Calculated properties

Compound	Space group	System	Functional	Remark	Result
Ru2NbTi	#225	substitutional molybdenum on the titanium site, 25% Mo-doped	rSCAN	doubtful	average DOS within approximately ±0.4 eV of the Fermi level 0.998 states/eV per atom
Fe2KAs2	#139	neutral arsenic-on-iron antisite, supercell of 25 atoms	GGA-PBEsol	-	average DOS within approximately ±0.4 eV of the Fermi level 0.714 states/eV per atom; spin polarisation near the Fermi level -17.59 %; M_tot per cell 2.094 Bohr magnetons; highest spin moment of any atom 1.542 Bohr magnetons
B32 GaLi	-	neutral gallium vacancy, supercell of 32 atoms	LDA	-	average DOS within approximately ±0.4 eV of the Fermi level 0.162 states/eV per atom
Pt4NiSi5	P3m1	Al substituting for Si (site 2 of 5), 6.67% Al	GGA-PBE	-	average DOS within approximately ±0.4 eV of the Fermi level 0.368 states/eV per atom
Al3Zr	#12	neutral zirconium vacancy, supercell of 32 atoms	LDA	-	average DOS within approximately ±0.4 eV of the Fermi level 0.309 states/eV per atom
ReMo2TiS8	#25	-	optB88-vdW	-	average DOS within approximately ±0.4 eV of the Fermi level 0.452 states/eV per atom
Bi7AsSe4	#156	neutral selenium vacancy (site 1 of 4), supercell of 36 atoms	r²SCAN	doubtful	average DOS within approximately ±0.4 eV of the Fermi level 0.322 states/eV per atom
Fe6ZrSi6	#191	-	GGA-PBEsol	not the ground state	average DOS within approximately ±0.4 eV of the Fermi level 0.859 states/eV per atom; spin polarisation near the Fermi level -44.19 %; highest spin moment of any atom 1.202 Bohr magnetons
Hf2Zr3Pb	P-6m2	Ti substituting for Zr (next to 6 Hf and 6 Zr), 8.33% Ti	GGA-PBE	-	average DOS within approximately ±0.4 eV of the Fermi level 0.918 states/eV per atom
RuBiO3	#161	neutral oxygen vacancy, supercell of 30 atoms	GGA-PBE	-	average DOS within approximately ±0.4 eV of the Fermi level 0.565 states/eV per atom
Pd2CoRuSi8	#10	neutral silicon vacancy (next to 2 Co, 1 Pd, 1 Ru and 6 Si), supercell of 24 atoms	r²SCAN	-	average DOS within approximately ±0.4 eV of the Fermi level 0.369 states/eV per atom
Pt3SeS5	#156	-	rev-vdW-DF2	-	average DOS within approximately ±0.4 eV of the Fermi level 0.135 states/eV per atom
Al5Mo	#182	-	PW91	-	average DOS within approximately ±0.4 eV of the Fermi level 0.203 states/eV per atom
orthorhombic NiTiSi	-	-	LDA	-	average DOS within approximately ±0.4 eV of the Fermi level 0.535 states/eV per atom
C15 Ni2Zr	-	-	LDA	-	average DOS within approximately ±0.4 eV of the Fermi level 1.018 states/eV per atom
CuAl	#2	-	GGA-PBEsol	-	average DOS within approximately ±0.4 eV of the Fermi level 0.217 states/eV per atom
TaNbMoP3	P3m1	under +1% of biaxial strain in the (0001) plane	PW91	-	average DOS within approximately ±0.4 eV of the Fermi level 0.361 states/eV per atom
Ti2CN	#166	substitutional fluorine on the nitrogen site, 1 in every 7 substituted	BLYP	-	average DOS within approximately ±0.4 eV of the Fermi level 0.338 states/eV per atom
WNb3S3Se4Te	#8	-	r²SCAN+rVV10	-	average DOS within approximately ±0.4 eV of the Fermi level 0.522 states/eV per atom
Ir3CrSi4	#146	-	r²SCAN	-	average DOS within approximately ±0.4 eV of the Fermi level 0.469 states/eV per atom; spin polarisation near the Fermi level 12.79 %; highest spin moment of any atom 0.593 Bohr magnetons
Al3Zn2	#2	-	LDA	-	average DOS within approximately ±0.4 eV of the Fermi level 0.348 states/eV per atom
MoW2Ge2Si4	#42	-	r²SCAN	-	average DOS within approximately ±0.4 eV of the Fermi level 0.129 states/eV per atom
MoTaS3Se	#156	substitutional phosphorus on the sulfur site (site 1 of 3), 1 in every 12 substituted	GGA-PBE	-	average DOS within approximately ±0.4 eV of the Fermi level 0.347 states/eV per atom
Ag3CuNi2Sn2	Amm2	neutral Ag vacancy (next to 4 Ag, 4 Ni and 4 Sn), 32-atom cell	r²SCAN	-	average DOS within approximately ±0.4 eV of the Fermi level 0.482 states/eV per atom